DFT results

HSE predicts that Cr4GeS8 (space group F-43m, cubic) has a calculated E_g^dir of 0.86 eV.

r²SCAN+U predicts that HfVO4 (space group P2/c, monoclinic) has a calculated E_g^dir of 1.35 eV and a calculated SOC-corrected band gap of 1.18 eV.

HSE gives CuHg2GaS4 (space group I-42m) a calculated E_g^dir of 1.11 eV, a density of 6.18 g/cm3 and a decomposition energy (negative if stable) of 19 meV atom⁻¹.

r²SCANh gives Ba3Sc2WO9 (space group P-3m1, trigonal) a calculated E_g^dir of 3.82 eV, a calculated SOC-corrected band gap of 3.65 eV, a density of 6.60 g/cm3 and a decomposition energy (negative if stable) of -46 meV atom⁻¹.

HSE gives In2IrO6 (space group P42/mnm) a calculated E_g^dir of 1.34 eV.

HSE gives Ba4FeIrO8 (space group Cmmm, orthorhombic) a calculated E_g^dir of 1.42 eV.

r²SCAN+U+rVV10 gives Ge2Te3 (space group C2/m) a calculated E_g^dir of 0.87 eV.

When Sb2OS2 (P-1) is measured, the density is 4.68 g/cm³ (kermesite). HSE06+D3 predicts that Sb2OS2 (space group P-1, triclinic) has a calculated E_g^dir of 1.79 eV, a calculated SOC-corrected band gap of 1.74 eV, a density of 5.20 g/cm3 and a decomposition energy (negative if stable) of -3 meV atom⁻¹.

HSE predicts that CsZnI3 (space group Cmc21) has a calculated E_g^dir of 4.08 eV and a calculated SOC-corrected band gap of 3.78 eV.

HSE gives Rb2SnP2 (space group Ibam) a calculated E_g^dir of 2.36 eV.

HSE gives SrCaTi2O6 (space group Cmcm, orthorhombic) a calculated E_g^dir of 3.61 eV, a density of 4.63 g/cm3 and a decomposition energy (negative if stable) of 14 meV atom⁻¹.

HSE predicts that Tm2MgTiO6 (space group P2_1/c, monoclinic) (remark: 4f levels left out) has a calculated E_g^dir of 5.16 eV and a calculated SOC-corrected band gap of 4.99 eV.

HSE predicts that La3Al5O12 (space group Ia-3d, cubic) has a calculated E_g^dir of 5.24 eV, a calculated SOC-corrected band gap of 5.23 eV, a density of 5.21 g/cm3 and a decomposition energy (negative if stable) of 55 meV atom⁻¹.

HSE gives SrLaZnRuO6 (space group F-43m, cubic) a calculated E_g^dir of 2.64 eV.

r²SCAN+U predicts that Rb2VO3 (space group Cmcm, orthorhombic) has a calculated E_g^dir of 1.95 eV and a calculated SOC-corrected band gap of 1.94 eV.

In the lab, Sn2S3 (Pnma) shows a density of 4.87 g/cm³ (ottemannite, synthetic). HSE06+D3 predicts that ottemannite Sn2S3 (space group Pnma, orthorhombic) has a calculated E_g^dir of 1.11 eV, a density of 4.97 g/cm3 and a decomposition energy (negative if stable) of 2 meV atom⁻¹.

Experimentally, Ba2SiO4 (Pnma) has a density of 5.48 g/cm³ (Eu2+-activated phosphor). r²SCAN0 gives orthorhombic Ba2SiO4 a calculated E_g^dir of 7.55 eV, a density of 5.51 g/cm3 and a decomposition energy (negative if stable) of -78 meV atom⁻¹.

HSE gives SbO(PO4) (space group C2/c, monoclinic) a calculated E_g^dir of 4.86 eV, a calculated SOC-corrected band gap of 4.87 eV, a density of 4.41 g/cm3 and a decomposition energy (negative if stable) of -101 meV atom⁻¹.

r²SCANh predicts that Sr2TmBiO6 (space group P2_1/c, monoclinic) (remark: 4f levels left out) has a calculated E_g^dir of 3.96 eV and a calculated SOC-corrected band gap of 3.79 eV.

When Cu2MgSiS4 (orthorhombic, Pmn21) is measured, the band gap is 3.2 eV. When Cu2MgSiS4 (phase not stated) is measured, the density is 3.392 g/cm³ (X-ray density, orthorhombic). HSE06+D3 predicts that Cu2MgSiS4 (space group I-42m, tetragonal) has a calculated E_g^dir of 3.16 eV, a density of 3.53 g/cm3 and a decomposition energy (negative if stable) of 2 meV atom⁻¹.

HSE predicts that Ba2ZnSe3 (space group Pnma, orthorhombic) has a calculated E_g^dir of 2.66 eV and a calculated SOC-corrected band gap of 2.51 eV.

HSE gives Sn2OF5 (space group C2/m, monoclinic) a calculated E_g^dir of 3.94 eV and a calculated SOC-corrected band gap of 3.32 eV.

HSE06+D3 predicts that CdZnTeSe (space group R3m) has a calculated E_g^dir of 1.72 eV, a density of 5.78 g/cm3 and a decomposition energy (negative if stable) of 32 meV atom⁻¹.

HSE predicts that La3Cu3Sb4 (space group I-43d, cubic) has a calculated E_g^dir of 0.56 eV.